Simulation summary

| crystal | method | remark | result |
|---|---|---|---|
| Cd(0001) [P6_3/mmc] on Y2O3(110) [Ia-3] | r2SCAN+rVV10 | this method failed a lab check: work of separation | work of interfacial separation 0.747 J m⁻² |
| BaHBr(001) [P4/nmm] on ZrSiO4(110) [I4_1/amd] | r2SCAN+rVV10 | - | work of interfacial separation 0.468 J m⁻²; minimum interfacial distance 2.83 Å; interface dipole -0.417 eV |
| F-43m BeTe(110) on P63/mmc MoSe2(0001) | r2SCAN+rVV10 | - | work of interfacial separation 0.219 J m⁻²; minimum interfacial distance 3.68 Å; interface dipole -0.127 eV |
| LaScO3(100) [Pnma] on Si(110) [Fd-3m] | r2SCAN+rVV10 | - | work of interfacial separation 1.84 J m⁻²; minimum interfacial distance 1.73 Å; interface dipole -1.87 eV |
| Si(110) [Fd-3m] on Bi2MgO6(110) [P4_2/mnm] | r2SCAN+rVV10 | - | work of interfacial separation 4.62 J m⁻²; minimum interfacial distance 1.59 Å; interface dipole -1.78 eV |
| YSi2(001) [I4_1/amd] on Cu2ZnGeTe4(001) [I-4] | r2SCAN+rVV10 | this method failed a lab check: work of separation | work of interfacial separation 1.05 J m⁻² |
| Sn(110) [I4_1/amd] on ScPd3(100) [Pm-3m], coincidence cell 2 | r2SCAN+rVV10 | - | work of interfacial separation 3.03 J m⁻²; minimum interfacial distance 2.62 Å; CPD -0.243 eV |
| TaIr3(110) [Pm-3m] on GdScO3(100) [Pnma] | r2SCAN+rVV10 | this method failed a lab check: work of separation | work of interfacial separation 2.69 J m⁻² |
| ScB2(10-11) [P6/mmm] on ZrN(100) [Fm-3m] | r2SCAN+rVV10 | - | work of interfacial separation 1.95 J m⁻²; minimum interfacial distance 2.44 Å; CPD 1.62 eV |
| Pt(111) [Fm-3m] on SmSI(0001) [R-3m] | r2SCAN+rVV10 | this method failed a lab check: work of separation | work of interfacial separation 0.512 J m⁻² |
| MgAg(110) [Pm-3m] on FeCo(110) [Pm-3m] | r2SCAN+rVV10 | - | work of interfacial separation 2.88 J m⁻²; minimum interfacial distance 2.68 Å; CPD -0.843 eV |
| I-42d AgGaS2(101) on P-4m2 InGaAs2(001) [zincblende (100)] | r2SCAN+rVV10 | - | work of interfacial separation 0.785 J m⁻²; minimum interfacial distance 2.47 Å; interface dipole 0.434 eV |
| NbC(100) [Fm-3m] on PtCoO2(11-20) [R-3m] | r2SCAN+rVV10 | - | work of interfacial separation 2.18 J m⁻²; minimum interfacial distance 2.14 Å; CPD -1.18 eV |
| Fm-3m Cu(111) on Fm-3m TaN(100), fit 2 | r2SCAN+rVV10 | - | work of interfacial separation 2.34 J m⁻²; minimum interfacial distance 2.59 Å; CPD 1.88 eV |
| Ba2CaWO6(001) [I4/m] on GaAs(100) [F-43m], coincidence cell 2 | r2SCAN+rVV10 | - | work of interfacial separation 1.43 J m⁻²; minimum interfacial distance 1.88 Å; interface dipole -2.86 eV |
| La(111) deposited on TaC(001) (rock salt structure) | r2SCAN+rVV10 | - | work of separation (WoS) 2.57 J m⁻²; work of adhesion (capped at twice the metal surface energy) 1.70 J m⁻²; contact angle θ 0 °; interface spacing 2.50 Å |